Zr6AuC4 (Cmcm)
functional: r²SCAN
mean Bader charge (Zr): 1.76 e
mean Bader charge (Au): -2.09 e
mean Bader charge (C): -2.12 e